Computed values

When B substituting for Ga in zinc-blende GaP [F-43m] (1 in 27) is calculated with DFT (LDA) (remark: doubtful: it includes the strain energy of another functional's geometry), the substitution energy is 1.18 eV. When a sheet of MnSbTe [P3m1] (2 layers) is calculated with r²SCAN+rVV10, the net moment is 0.95 μB/atom. When Fe-site Os (OsFe) in TaRuFeAl [F4̄3m, #216] (1/8 substitution) is calculated with DFT-r2SCAN, the lattice constant a is 6.043 Å, the mean distance from the doped site to its 8 nearest neighbours is 2.649 Å and the change in volume per atom is 1.008 %. When the HfWO₄ (100) surface [Cmmm, #65] (film 13.5 angstroms in thickness) is calculated with OFR2, the density of states within about 0.2 eV of the Fermi level is 0.369 states/eV per atom. We ran r²SCAN+rVV10 on neutral O in an interstitial position (Oᵢ) in Ba₄Ni [Fdd2, #43] (supercell size: 30 atoms, chemical potential limit: Ni-rich) (remark: doubtful: it includes the strain energy of another functional's geometry) and found that its defect formation energy is -4.35 eV. When β-Si₃N₄ [P6₃/m, #176] is calculated with r²SCANh, the calculated widest gap near the Fermi level is 5.806 eV and the calculated gap between filled and empty levels is 5.806 eV. Experiment gives Si3N4 (c (cubic), Fd-3m) a band gap of 4.8 eV. We ran PET-OMat-S+D3(BJ) (machine-learned potential) on the Rb₂AgRhCl₆ (101̄0) surface [P3̄m1, #164] (film 12.0 angstroms in thickness) and found that its surface energy is 0.20 J/m2. When B-site P (PB) in AlB2-type TaB₂ (1/16 substitution) is calculated with AM05, the density of states within about 0.4 eV of the Fermi level is 0.346 states/eV per atom.